Relaxed structures from a DFT study of an adlayer of SiH on Rh(100)

They can include metastable forms and reference structures, such as a clean host or a free molecule. Learned potentials proposed many of the starting structures, and made any amorphous part.

A slab (H14Rh80Si14), relaxed in rev-vdW-DF2 with the first 48 atoms held:
108
Lattice="10.7803 0 0 0 10.7803 0 0 0 25" pbc="T T F"
Rh 0 0 6
Rh 2.695 0 6
Rh 5.39 0 6
Rh 8.085 0 6
Rh 0 2.695 6
Rh 2.695 2.695 6
Rh 5.39 2.695 6
Rh 8.085 2.695 6
Rh 0 5.39 6
Rh 2.695 5.39 6
Rh 5.39 5.39 6
Rh 8.085 5.39 6
Rh 0 8.085 6
Rh 2.695 8.085 6
Rh 5.39 8.085 6
Rh 8.085 8.085 6
Rh 1.347 1.347 7.906
Rh 4.043 1.347 7.906
Rh 6.738 1.347 7.906
Rh 9.433 1.347 7.906
Rh 1.347 4.043 7.906
Rh 4.043 4.043 7.906
Rh 6.738 4.043 7.906
Rh 9.433 4.043 7.906
Rh 1.347 6.738 7.906
Rh 4.043 6.738 7.906
Rh 6.738 6.738 7.906
Rh 9.433 6.738 7.906
Rh 1.347 9.433 7.906
Rh 4.043 9.433 7.906
Rh 6.738 9.433 7.906
Rh 9.433 9.433 7.906
Rh 0 0 9.811
Rh 2.695 0 9.811
Rh 5.39 0 9.811
Rh 8.085 0 9.811
Rh 0 2.695 9.811
Rh 2.695 2.695 9.811
Rh 5.39 2.695 9.811
Rh 8.085 2.695 9.811
Rh 0 5.39 9.811
Rh 2.695 5.39 9.811
Rh 5.39 5.39 9.811
Rh 8.085 5.39 9.811
Rh 0 8.085 9.811
Rh 2.695 8.085 9.811
Rh 5.39 8.085 9.811
Rh 8.085 8.085 9.811
Rh 1.347 1.347 11.712
Rh 4.043 1.347 11.714
Rh 6.738 1.347 11.712
Rh 9.433 1.347 11.713
Rh 1.347 4.037 11.707
Rh 4.043 4.035 11.697
Rh 6.737 4.037 11.707
Rh 9.433 4.035 11.697
Rh 1.348 6.738 11.674
Rh 4.043 6.738 11.699
Rh 6.737 6.738 11.674
Rh 9.433 6.738 11.699
Rh 1.348 9.439 11.707
Rh 4.043 9.44 11.697
Rh 6.738 9.439 11.707
Rh 9.433 9.44 11.697
Rh 2.705 5.426 13.694
Rh 5.378 5.426 13.695
Rh 8.095 5.426 13.693
Rh 10.769 5.426 13.694
Rh 2.706 8.047 13.695
Rh 5.38 8.048 13.694
Rh 8.096 8.047 13.694
Rh 10.77 8.049 13.693
Rh 2.707 2.712 13.801
Rh 5.378 2.712 13.801
Rh 8.097 2.712 13.802
Rh 10.768 2.712 13.801
Rh 2.707 10.762 13.802
Rh 5.378 10.762 13.802
Rh 8.098 10.762 13.802
Rh 10.769 10.762 13.802
Si 1.347 4.112 15.11
Si 6.737 4.112 15.11
Si 4.043 4.224 15.148
Si 9.433 4.225 15.148
Si 1.347 6.737 15.119
Si 6.738 6.738 15.119
Si 4.043 9.251 15.148
Si 9.433 9.25 15.147
Si 1.348 9.362 15.111
Si 6.738 9.363 15.111
Si 1.348 1.348 15.161
Si 4.043 1.347 15.184
Si 6.738 1.347 15.16
Si 9.433 1.347 15.185
H 1.347 4.11 16.607
H 6.739 4.11 16.607
H 4.044 4.171 16.647
H 9.432 4.172 16.647
H 1.346 6.739 16.621
H 6.739 6.737 16.621
H 4.042 9.303 16.647
H 9.434 9.302 16.646
H 1.347 9.364 16.608
H 6.739 9.364 16.608
H 1.349 1.349 16.657
H 4.043 1.347 16.681
H 6.736 1.348 16.657
H 9.433 1.347 16.681

A slab (H14Rh80Si14), relaxed in rev-vdW-DF2 with the first 48 atoms held:
108
Lattice="10.7803 0 0 0 10.7803 0 0 0 25" pbc="T T F"
Rh 0 0 6
Rh 2.695 0 6
Rh 5.39 0 6
Rh 8.085 0 6
Rh 0 2.695 6
Rh 2.695 2.695 6
Rh 5.39 2.695 6
Rh 8.085 2.695 6
Rh 0 5.39 6
Rh 2.695 5.39 6
Rh 5.39 5.39 6
Rh 8.085 5.39 6
Rh 0 8.085 6
Rh 2.695 8.085 6
Rh 5.39 8.085 6
Rh 8.085 8.085 6
Rh 1.347 1.347 7.906
Rh 4.043 1.347 7.906
Rh 6.738 1.347 7.906
Rh 9.433 1.347 7.906
Rh 1.347 4.043 7.906
Rh 4.043 4.043 7.906
Rh 6.738 4.043 7.906
Rh 9.433 4.043 7.906
Rh 1.347 6.738 7.906
Rh 4.043 6.738 7.906
Rh 6.738 6.738 7.906
Rh 9.433 6.738 7.906
Rh 1.347 9.433 7.906
Rh 4.043 9.433 7.906
Rh 6.738 9.433 7.906
Rh 9.433 9.433 7.906
Rh 0 0 9.811
Rh 2.695 0 9.811
Rh 5.39 0 9.811
Rh 8.085 0 9.811
Rh 0 2.695 9.811
Rh 2.695 2.695 9.811
Rh 5.39 2.695 9.811
Rh 8.085 2.695 9.811
Rh 0 5.39 9.811
Rh 2.695 5.39 9.811
Rh 5.39 5.39 9.811
Rh 8.085 5.39 9.811
Rh 0 8.085 9.811
Rh 2.695 8.085 9.811
Rh 5.39 8.085 9.811
Rh 8.085 8.085 9.811
Rh 1.35 1.344 11.703
Rh 4.04 1.344 11.703
Rh 6.741 1.336 11.703
Rh 9.429 1.336 11.703
Rh 1.36 4.043 11.688
Rh 4.031 4.043 11.688
Rh 6.726 4.043 11.677
Rh 9.444 4.043 11.677
Rh 1.35 6.741 11.703
Rh 4.04 6.741 11.703
Rh 6.741 6.749 11.703
Rh 9.429 6.749 11.703
Rh 1.342 9.433 11.712
Rh 4.048 9.433 11.712
Rh 6.745 9.433 11.717
Rh 9.426 9.433 11.717
Rh 8.085 2.757 13.604
Rh 8.085 5.328 13.604
Rh 5.408 2.721 13.681
Rh 10.762 2.721 13.681
Rh 5.408 5.364 13.681
Rh 10.762 5.364 13.681
Rh 2.695 0.011 13.778
Rh 5.423 0.017 13.804
Rh 8.085 0.034 13.844
Rh 10.748 0.017 13.804
Rh 2.695 2.722 13.804
Rh 2.695 5.363 13.804
Rh 2.695 8.074 13.778
Rh 5.423 8.068 13.804
Rh 8.085 8.051 13.844
Rh 10.748 8.068 13.804
Si 1.315 1.381 15.134
Si 4.076 1.381 15.134
Si 6.779 1.58 15.136
Si 9.391 1.58 15.136
Si 6.779 6.505 15.136
Si 9.391 6.505 15.136
Si 1.315 6.704 15.134
Si 4.076 6.704 15.134
Si 1.203 4.043 15.15
Si 4.187 4.043 15.15
Si 1.337 9.433 15.15
Si 4.053 9.433 15.15
Si 6.748 9.433 15.202
Si 9.423 9.433 15.202
H 1.32 1.379 16.631
H 4.07 1.379 16.631
H 6.744 1.537 16.636
H 9.426 1.537 16.636
H 1.229 4.042 16.649
H 4.161 4.042 16.649
H 6.744 6.548 16.636
H 9.426 6.548 16.636
H 1.32 6.706 16.631
H 4.07 6.706 16.631
H 1.361 9.433 16.647
H 4.029 9.433 16.647
H 6.72 9.433 16.699
H 9.45 9.432 16.699

A slab (H16Rh80Si16), relaxed in rev-vdW-DF2 with the first 48 atoms held:
112
Lattice="10.7803 0 0 0 10.7803 0 0 0 25" pbc="T T F"
Rh 0 0 6
Rh 2.695 0 6
Rh 5.39 0 6
Rh 8.085 0 6
Rh 0 2.695 6
Rh 2.695 2.695 6
Rh 5.39 2.695 6
Rh 8.085 2.695 6
Rh 0 5.39 6
Rh 2.695 5.39 6
Rh 5.39 5.39 6
Rh 8.085 5.39 6
Rh 0 8.085 6
Rh 2.695 8.085 6
Rh 5.39 8.085 6
Rh 8.085 8.085 6
Rh 1.347 1.347 7.906
Rh 4.043 1.347 7.906
Rh 6.738 1.347 7.906
Rh 9.433 1.347 7.906
Rh 1.347 4.043 7.906
Rh 4.043 4.043 7.906
Rh 6.738 4.043 7.906
Rh 9.433 4.043 7.906
Rh 1.347 6.738 7.906
Rh 4.043 6.738 7.906
Rh 6.738 6.738 7.906
Rh 9.433 6.738 7.906
Rh 1.347 9.433 7.906
Rh 4.043 9.433 7.906
Rh 6.738 9.433 7.906
Rh 9.433 9.433 7.906
Rh 0 0 9.811
Rh 2.695 0 9.811
Rh 5.39 0 9.811
Rh 8.085 0 9.811
Rh 0 2.695 9.811
Rh 2.695 2.695 9.811
Rh 5.39 2.695 9.811
Rh 8.085 2.695 9.811
Rh 0 5.39 9.811
Rh 2.695 5.39 9.811
Rh 5.39 5.39 9.811
Rh 8.085 5.39 9.811
Rh 0 8.085 9.811
Rh 2.695 8.085 9.811
Rh 5.39 8.085 9.811
Rh 8.085 8.085 9.811
Rh 1.347 1.347 11.692
Rh 4.043 1.347 11.692
Rh 6.737 1.347 11.692
Rh 9.433 1.348 11.692
Rh 1.347 4.043 11.692
Rh 4.043 4.043 11.692
Rh 6.737 4.043 11.692
Rh 9.433 4.043 11.692
Rh 1.347 6.738 11.692
Rh 4.042 6.738 11.692
Rh 6.737 6.738 11.692
Rh 9.433 6.738 11.692
Rh 1.348 9.433 11.692
Rh 4.043 9.433 11.692
Rh 6.738 9.433 11.692
Rh 9.433 9.433 11.692
Rh 0 2.694 13.781
Rh 2.695 2.694 13.782
Rh 5.39 2.694 13.782
Rh 8.085 2.694 13.782
Rh 0 5.389 13.783
Rh 2.695 5.389 13.782
Rh 5.39 5.389 13.782
Rh 8.085 5.389 13.782
Rh -0.001 8.084 13.781
Rh 2.695 8.084 13.783
Rh 5.39 8.084 13.782
Rh 8.085 8.084 13.782
Rh -0.001 10.779 13.782
Rh 2.695 10.779 13.782
Rh 5.39 10.779 13.782
Rh 8.085 10.779 13.782
Si 1.347 1.347 15.163
Si 4.042 1.347 15.163
Si 6.737 1.347 15.163
Si 9.433 1.347 15.163
Si 1.347 4.042 15.163
Si 4.042 4.042 15.163
Si 6.737 4.043 15.163
Si 9.432 4.042 15.163
Si 1.347 6.737 15.163
Si 4.042 6.737 15.163
Si 6.737 6.737 15.164
Si 9.432 6.737 15.163
Si 1.347 9.432 15.163
Si 4.042 9.432 15.164
Si 6.737 9.432 15.164
Si 9.432 9.432 15.163
H 1.346 1.346 16.659
H 4.04 1.348 16.659
H 6.736 1.348 16.659
H 9.431 1.347 16.659
H 1.347 4.041 16.659
H 4.042 4.043 16.659
H 6.736 4.043 16.659
H 9.431 4.043 16.659
H 1.346 6.737 16.659
H 4.042 6.738 16.659
H 6.737 6.738 16.659
H 9.431 6.738 16.659
H 1.345 9.432 16.659
H 4.041 9.433 16.659
H 6.736 9.433 16.659
H 9.431 9.433 16.659

A slab (H16Rh80Si16), relaxed in rev-vdW-DF2 with the first 48 atoms held:
112
Lattice="10.7803 0 0 0 10.7803 0 0 0 25" pbc="T T F"
Rh 0 0 6
Rh 2.695 0 6
Rh 5.39 0 6
Rh 8.085 0 6
Rh 0 2.695 6
Rh 2.695 2.695 6
Rh 5.39 2.695 6
Rh 8.085 2.695 6
Rh 0 5.39 6
Rh 2.695 5.39 6
Rh 5.39 5.39 6
Rh 8.085 5.39 6
Rh 0 8.085 6
Rh 2.695 8.085 6
Rh 5.39 8.085 6
Rh 8.085 8.085 6
Rh 1.347 1.347 7.906
Rh 4.043 1.347 7.906
Rh 6.738 1.347 7.906
Rh 9.433 1.347 7.906
Rh 1.347 4.043 7.906
Rh 4.043 4.043 7.906
Rh 6.738 4.043 7.906
Rh 9.433 4.043 7.906
Rh 1.347 6.738 7.906
Rh 4.043 6.738 7.906
Rh 6.738 6.738 7.906
Rh 9.433 6.738 7.906
Rh 1.347 9.433 7.906
Rh 4.043 9.433 7.906
Rh 6.738 9.433 7.906
Rh 9.433 9.433 7.906
Rh 0 0 9.811
Rh 2.695 0 9.811
Rh 5.39 0 9.811
Rh 8.085 0 9.811
Rh 0 2.695 9.811
Rh 2.695 2.695 9.811
Rh 5.39 2.695 9.811
Rh 8.085 2.695 9.811
Rh 0 5.39 9.811
Rh 2.695 5.39 9.811
Rh 5.39 5.39 9.811
Rh 8.085 5.39 9.811
Rh 0 8.085 9.811
Rh 2.695 8.085 9.811
Rh 5.39 8.085 9.811
Rh 8.085 8.085 9.811
Rh 1.348 1.347 11.702
Rh 6.738 1.347 11.701
Rh 4.042 1.351 11.694
Rh 9.433 1.351 11.694
Rh 1.348 4.042 11.702
Rh 4.043 4.043 11.701
Rh 6.738 4.043 11.702
Rh 9.433 4.043 11.701
Rh 1.348 6.738 11.701
Rh 4.043 6.734 11.694
Rh 6.738 6.738 11.702
Rh 9.432 6.734 11.694
Rh 1.348 9.433 11.698
Rh 4.042 9.433 11.69
Rh 6.738 9.433 11.698
Rh 9.432 9.433 11.69
Rh 2.709 8.119 13.719
Rh 5.376 8.119 13.719
Rh 8.099 8.12 13.721
Rh 10.766 8.118 13.717
Rh 2.709 10.745 13.721
Rh 5.376 10.748 13.716
Rh 8.099 10.746 13.72
Rh 10.766 10.746 13.718
Rh 2.698 2.682 13.79
Rh 5.387 2.683 13.788
Rh 8.088 2.683 13.789
Rh 10.778 2.682 13.789
Rh 2.698 5.402 13.789
Rh 5.387 5.403 13.789
Rh 8.088 5.403 13.789
Rh 10.778 5.402 13.789
Si 4.044 1.244 15.131
Si 9.434 1.244 15.131
Si 1.347 1.253 15.112
Si 6.737 1.254 15.111
Si 1.347 6.831 15.111
Si 4.042 6.84 15.132
Si 6.738 6.832 15.112
Si 9.434 6.84 15.132
Si 1.347 4.042 15.161
Si 4.043 4.043 15.166
Si 6.737 4.043 15.16
Si 9.433 4.043 15.166
Si 0.233 9.431 15.638
Si 2.46 9.431 15.642
Si 5.624 9.435 15.637
Si 7.851 9.434 15.642
H 1.347 1.301 16.613
H 4.043 1.287 16.63
H 6.738 1.301 16.611
H 9.432 1.287 16.63
H 1.347 6.785 16.612
H 4.042 6.798 16.63
H 6.737 6.784 16.613
H 9.433 6.798 16.63
H 1.348 4.042 16.657
H 4.043 4.042 16.663
H 6.738 4.042 16.657
H 9.432 4.042 16.663
H 3.138 9.426 16.968
H 4.948 9.438 16.964
H 8.525 9.437 16.969
H 10.336 9.428 16.963

A slab (H17Rh80Si17), relaxed in rev-vdW-DF2 with the first 48 atoms held:
114
Lattice="10.7803 0 0 0 10.7803 0 0 0 25" pbc="T T F"
Rh 0 0 6
Rh 2.695 0 6
Rh 5.39 0 6
Rh 8.085 0 6
Rh 0 2.695 6
Rh 2.695 2.695 6
Rh 5.39 2.695 6
Rh 8.085 2.695 6
Rh 0 5.39 6
Rh 2.695 5.39 6
Rh 5.39 5.39 6
Rh 8.085 5.39 6
Rh 0 8.085 6
Rh 2.695 8.085 6
Rh 5.39 8.085 6
Rh 8.085 8.085 6
Rh 1.347 1.347 7.906
Rh 4.043 1.347 7.906
Rh 6.738 1.347 7.906
Rh 9.433 1.347 7.906
Rh 1.347 4.043 7.906
Rh 4.043 4.043 7.906
Rh 6.738 4.043 7.906
Rh 9.433 4.043 7.906
Rh 1.347 6.738 7.906
Rh 4.043 6.738 7.906
Rh 6.738 6.738 7.906
Rh 9.433 6.738 7.906
Rh 1.347 9.433 7.906
Rh 4.043 9.433 7.906
Rh 6.738 9.433 7.906
Rh 9.433 9.433 7.906
Rh 0 0 9.811
Rh 2.695 0 9.811
Rh 5.39 0 9.811
Rh 8.085 0 9.811
Rh 0 2.695 9.811
Rh 2.695 2.695 9.811
Rh 5.39 2.695 9.811
Rh 8.085 2.695 9.811
Rh 0 5.39 9.811
Rh 2.695 5.39 9.811
Rh 5.39 5.39 9.811
Rh 8.085 5.39 9.811
Rh 0 8.085 9.811
Rh 2.695 8.085 9.811
Rh 5.39 8.085 9.811
Rh 8.085 8.085 9.811
Rh 1.334 1.332 11.708
Rh 6.752 1.346 11.68
Rh 9.448 1.332 11.7
Rh 4.05 1.355 11.678
Rh 1.347 4.043 11.683
Rh 6.738 4.043 11.677
Rh 9.434 4.028 11.68
Rh 4.042 4.057 11.68
Rh 6.723 6.739 11.68
Rh 9.425 6.73 11.678
Rh 1.361 6.753 11.708
Rh 4.027 6.753 11.7
Rh 4.027 9.419 11.708
Rh 6.738 9.433 11.683
Rh 9.448 9.447 11.708
Rh 1.347 9.433 11.758
Rh 2.724 0.029 13.683
Rh 5.426 0.02 13.718
Rh 2.715 2.731 13.718
Rh 5.407 2.712 13.746
Rh 8.097 2.683 13.747
Rh 5.378 5.402 13.747
Rh 8.068 5.373 13.746
Rh 10.761 5.354 13.718
Rh 8.049 8.066 13.718
Rh 10.751 8.056 13.683
Rh 0.03 2.64 13.789
Rh 2.665 5.445 13.789
Rh 5.335 8.115 13.789
Rh 8.14 10.75 13.789
Rh 2.594 8.186 14.111
Rh 0.101 10.679 14.111
Si 6.756 1.339 15.124
Si 4.063 1.368 15.1
Si 1.347 4.043 15.128
Si 6.738 4.043 15.137
Si 9.441 4.024 15.124
Si 4.034 4.061 15.124
Si 6.719 6.746 15.124
Si 9.412 6.717 15.1
Si 6.738 9.433 15.128
Si 1.495 1.38 15.202
Si 9.418 1.362 15.167
Si 1.2 6.705 15.201
Si 4.058 6.723 15.167
Si 9.4 9.286 15.202
Si 4.076 9.58 15.201
Si 2.119 8.662 16.479
Si 0.577 10.203 16.479
H 6.718 1.349 16.62
H 4.106 1.411 16.596
H 1.347 4.043 16.621
H 4.044 4.023 16.62
H 6.738 4.043 16.633
H 9.432 4.062 16.62
H 6.757 6.737 16.62
H 9.37 6.674 16.596
H 6.737 9.433 16.621
H 9.329 1.452 16.658
H 1.578 1.729 16.666
H 1.117 6.357 16.666
H 4.147 6.634 16.658
H 9.05 9.202 16.666
H 4.423 9.663 16.666
H 10.778 0.003 17.73
H 2.699 8.082 17.73

A slab (H17Rh80Si17), relaxed in rev-vdW-DF2 with the first 48 atoms held:
114
Lattice="10.7803 0 0 0 10.7803 0 0 0 25" pbc="T T F"
Rh 0 0 6
Rh 2.695 0 6
Rh 5.39 0 6
Rh 8.085 0 6
Rh 0 2.695 6
Rh 2.695 2.695 6
Rh 5.39 2.695 6
Rh 8.085 2.695 6
Rh 0 5.39 6
Rh 2.695 5.39 6
Rh 5.39 5.39 6
Rh 8.085 5.39 6
Rh 0 8.085 6
Rh 2.695 8.085 6
Rh 5.39 8.085 6
Rh 8.085 8.085 6
Rh 1.347 1.347 7.906
Rh 4.043 1.347 7.906
Rh 6.738 1.347 7.906
Rh 9.433 1.347 7.906
Rh 1.347 4.043 7.906
Rh 4.043 4.043 7.906
Rh 6.738 4.043 7.906
Rh 9.433 4.043 7.906
Rh 1.347 6.738 7.906
Rh 4.043 6.738 7.906
Rh 6.738 6.738 7.906
Rh 9.433 6.738 7.906
Rh 1.347 9.433 7.906
Rh 4.043 9.433 7.906
Rh 6.738 9.433 7.906
Rh 9.433 9.433 7.906
Rh 0 0 9.811
Rh 2.695 0 9.811
Rh 5.39 0 9.811
Rh 8.085 0 9.811
Rh 0 2.695 9.811
Rh 2.695 2.695 9.811
Rh 5.39 2.695 9.811
Rh 8.085 2.695 9.811
Rh 0 5.39 9.811
Rh 2.695 5.39 9.811
Rh 5.39 5.39 9.811
Rh 8.085 5.39 9.811
Rh 0 8.085 9.811
Rh 2.695 8.085 9.811
Rh 5.39 8.085 9.811
Rh 8.085 8.085 9.811
Rh 4.035 1.345 11.692
Rh 6.74 1.347 11.711
Rh 1.343 1.353 11.695
Rh 9.415 1.361 11.7
Rh 4.044 4.045 11.707
Rh 6.726 4.029 11.709
Rh 9.435 4.043 11.701
Rh 1.34 4.052 11.708
Rh 1.351 6.734 11.709
Rh 4.046 6.724 11.697
Rh 6.742 6.739 11.693
Rh 9.448 6.747 11.697
Rh 1.356 9.437 11.693
Rh 4.042 9.429 11.679
Rh 6.749 9.431 11.702
Rh 9.422 9.434 11.693
Rh 8.088 5.403 13.582
Rh 0.029 8.129 13.644
Rh 5.363 2.66 13.747
Rh 2.741 8.124 13.73
Rh 5.388 8.101 13.654
Rh 2.692 10.745 13.723
Rh 5.363 10.725 13.704
Rh 8.088 10.75 13.741
Rh 10.753 10.774 13.67
Rh 2.675 2.683 13.772
Rh 10.755 2.709 13.768
Rh 2.7 5.402 13.785
Rh 8.216 8.109 13.837
Rh 8.017 2.735 13.904
Rh 5.431 5.327 13.891
Rh 10.731 5.477 13.913
Si 6.758 6.85 14.993
Si 4.034 1.243 15.115
Si 6.696 1.23 15.124
Si 1.324 1.265 15.093
Si 9.42 1.265 15.119
Si 4.072 6.816 15.12
Si 1.385 6.867 15.126
Si 4.014 4.002 15.177
Si 1.336 4.055 15.154
Si 9.421 4.052 15.155
Si 6.743 4.053 15.438
Si 9.445 6.855 15.406
Si 0.161 9.449 15.58
Si 2.395 9.437 15.646
Si 5.584 9.382 15.609
Si 7.815 9.46 15.697
H 6.674 1.21 16.624
H 1.314 1.303 16.594
H 4.023 1.281 16.615
H 9.452 1.291 16.619
H 1.462 6.827 16.623
H 4.08 6.808 16.621
H 6.736 6.785 16.608
H 10.082 7.486 16.647
H 6.158 3.378 16.666
H 1.348 4.023 16.652
H 3.941 3.99 16.67
H 9.507 4.012 16.689
H 10.207 9.705 16.845
Si 7.999 5.556 16.854
H 4.838 9.362 16.896
H 3.03 9.442 16.997
H 8.406 9.456 17.072
H 7.956 5.615 18.369

A slab (H18Rh80Si18), relaxed in rev-vdW-DF2 with the first 48 atoms held:
116
Lattice="10.7803 0 0 0 10.7803 0 0 0 25" pbc="T T F"
Rh 0 0 6
Rh 2.695 0 6
Rh 5.39 0 6
Rh 8.085 0 6
Rh 0 2.695 6
Rh 2.695 2.695 6
Rh 5.39 2.695 6
Rh 8.085 2.695 6
Rh 0 5.39 6
Rh 2.695 5.39 6
Rh 5.39 5.39 6
Rh 8.085 5.39 6
Rh 0 8.085 6
Rh 2.695 8.085 6
Rh 5.39 8.085 6
Rh 8.085 8.085 6
Rh 1.347 1.347 7.906
Rh 4.043 1.347 7.906
Rh 6.738 1.347 7.906
Rh 9.433 1.347 7.906
Rh 1.347 4.043 7.906
Rh 4.043 4.043 7.906
Rh 6.738 4.043 7.906
Rh 9.433 4.043 7.906
Rh 1.347 6.738 7.906
Rh 4.043 6.738 7.906
Rh 6.738 6.738 7.906
Rh 9.433 6.738 7.906
Rh 1.347 9.433 7.906
Rh 4.043 9.433 7.906
Rh 6.738 9.433 7.906
Rh 9.433 9.433 7.906
Rh 0 0 9.811
Rh 2.695 0 9.811
Rh 5.39 0 9.811
Rh 8.085 0 9.811
Rh 0 2.695 9.811
Rh 2.695 2.695 9.811
Rh 5.39 2.695 9.811
Rh 8.085 2.695 9.811
Rh 0 5.39 9.811
Rh 2.695 5.39 9.811
Rh 5.39 5.39 9.811
Rh 8.085 5.39 9.811
Rh 0 8.085 9.811
Rh 2.695 8.085 9.811
Rh 5.39 8.085 9.811
Rh 8.085 8.085 9.811
Rh 1.36 1.362 11.723
Rh 4.029 1.362 11.696
Rh 6.734 1.35 11.687
Rh 9.424 1.359 11.7
Rh 1.34 4.023 11.716
Rh 4.024 4.021 11.703
Rh 6.727 4.064 11.714
Rh 9.412 4.075 11.7
Rh 1.327 6.731 11.692
Rh 4.043 6.723 11.702
Rh 6.737 6.717 11.733
Rh 9.428 6.725 11.715
Rh 1.344 9.43 11.699
Rh 4.062 9.424 11.684
Rh 6.745 9.428 11.689
Rh 9.45 9.437 11.701
Rh 8.115 8.134 13.504
Rh 2.717 8.041 13.632
Rh 2.735 10.74 13.641
Rh 0.026 0.058 13.674
Rh 10.705 2.722 13.661
Rh 8.046 2.75 13.656
Rh 2.658 5.337 13.677
Rh 5.331 5.37 13.696
Rh 5.436 10.754 13.682
Rh 5.31 2.643 13.763
Rh 10.703 5.455 13.767
Rh 5.483 8.031 13.81
Rh 8.137 10.77 13.76
Rh 10.748 8.118 13.927
Rh 2.559 2.537 14.158
Rh 8.012 5.625 14.233
Si 4.057 9.317 15.029
Si 6.878 1.339 15.09
Si 6.654 3.979 15.104
Si 9.37 3.979 15.132
Si 1.228 4.123 15.139
Si 3.977 4.094 15.144
Si 1.532 6.763 15.118
Si 1.411 9.516 15.111
Si 4.125 1.192 15.218
Si 6.82 9.376 15.254
Si 9.422 9.54 15.256
Si 9.571 6.866 15.537
Si 10.471 1.393 15.563
Si 5.107 6.664 15.635
Si 1.839 1.596 16.464
Si 7.213 6.277 16.5
H 4.083 9.378 16.518
H 6.196 10.003 16.499
H 6.851 1.405 16.587
H 9.369 1.472 16.579
H 6.53 3.784 16.586
H 9.434 3.89 16.629
H 4.033 4.127 16.646
H 1.144 4.27 16.627
H 1.62 6.776 16.616
H 9.889 10.1 16.593
H 4.473 1.135 16.679
H 4.007 6.772 16.654
H 10.209 6.266 16.77
Si 8.198 8.317 16.931
Si 1.712 10.183 17.354
H 2.167 2.539 17.59
H 7.602 5.422 17.675
H 2.83 9.591 18.15
H 0.502 10.169 18.241
H 8.44 8.74 18.352

A slab (H18Rh80Si18), relaxed in rev-vdW-DF2 with the first 48 atoms held:
116
Lattice="10.7803 0 0 0 10.7803 0 0 0 25" pbc="T T F"
Rh 0 0 6
Rh 2.695 0 6
Rh 5.39 0 6
Rh 8.085 0 6
Rh 0 2.695 6
Rh 2.695 2.695 6
Rh 5.39 2.695 6
Rh 8.085 2.695 6
Rh 0 5.39 6
Rh 2.695 5.39 6
Rh 5.39 5.39 6
Rh 8.085 5.39 6
Rh 0 8.085 6
Rh 2.695 8.085 6
Rh 5.39 8.085 6
Rh 8.085 8.085 6
Rh 1.347 1.347 7.906
Rh 4.043 1.347 7.906
Rh 6.738 1.347 7.906
Rh 9.433 1.347 7.906
Rh 1.347 4.043 7.906
Rh 4.043 4.043 7.906
Rh 6.738 4.043 7.906
Rh 9.433 4.043 7.906
Rh 1.347 6.738 7.906
Rh 4.043 6.738 7.906
Rh 6.738 6.738 7.906
Rh 9.433 6.738 7.906
Rh 1.347 9.433 7.906
Rh 4.043 9.433 7.906
Rh 6.738 9.433 7.906
Rh 9.433 9.433 7.906
Rh 0 0 9.811
Rh 2.695 0 9.811
Rh 5.39 0 9.811
Rh 8.085 0 9.811
Rh 0 2.695 9.811
Rh 2.695 2.695 9.811
Rh 5.39 2.695 9.811
Rh 8.085 2.695 9.811
Rh 0 5.39 9.811
Rh 2.695 5.39 9.811
Rh 5.39 5.39 9.811
Rh 8.085 5.39 9.811
Rh 0 8.085 9.811
Rh 2.695 8.085 9.811
Rh 5.39 8.085 9.811
Rh 8.085 8.085 9.811
Rh 6.728 1.337 11.7
Rh 9.436 1.342 11.694
Rh 1.34 1.356 11.695
Rh 4.048 1.354 11.691
Rh 1.355 4.043 11.694
Rh 4.038 4.043 11.702
Rh 6.732 4.046 11.692
Rh 9.435 4.043 11.692
Rh 4.036 6.725 11.696
Rh 6.746 6.732 11.694
Rh 9.434 6.746 11.693
Rh 1.361 6.751 11.71
Rh 1.335 9.426 11.697
Rh 4.041 9.431 11.687
Rh 6.745 9.439 11.692
Rh 9.434 9.431 11.703
Rh 0.01 5.398 13.549
Rh 8.076 2.687 13.579
Rh 2.683 0.007 13.733
Rh 2.689 2.716 13.738
Rh 2.708 8.099 13.718
Rh 5.398 8.075 13.735
Rh 8.106 8.088 13.738
Rh 5.379 10.768 13.735
Rh 5.367 5.387 13.756
Rh 10.772 10.763 13.759
Rh 8.029 0.041 13.883
Rh 5.42 2.635 13.868
Rh 10.714 2.783 13.897
Rh 8.177 5.335 13.879
Rh 2.618 5.459 13.939
Rh 0.07 8.009 13.936
Si 4.002 1.326 15.149
Si 9.433 1.35 15.126
Si 1.333 1.356 15.113
Si 6.74 4.042 15.079
Si 6.749 6.723 15.109
Si 4.041 9.433 15.118
Si 1.355 4.032 15.217
Si 4.04 4.04 15.155
Si 9.422 6.747 15.213
Si 4.043 6.783 15.171
Si 1.39 9.436 15.169
Si 6.717 9.395 15.152
Si 9.434 9.43 15.158
Si 6.756 1.373 15.411
Si 9.516 4.133 15.527
Si 1.218 6.609 15.578
H 1.353 1.322 16.611
H 3.927 1.31 16.642
H 1.656 3.682 16.634
H 6.716 6.733 16.607
H 9.071 7.045 16.63
H 6.697 9.318 16.644
H 4.05 9.443 16.616
H 6.14 0.751 16.652
H 9.518 1.321 16.675
H 4.075 4.028 16.654
H 6.749 4.104 16.66
H 4.162 6.804 16.661
H 1.958 7.35 16.671
H 9.423 9.454 16.656
H 1.414 9.551 16.66
Si 8.084 2.786 16.876
Si 10.709 5.322 17.303
H 0.715 4.45 18.245
H 9.838 6.11 18.244
H 8.033 2.796 18.39
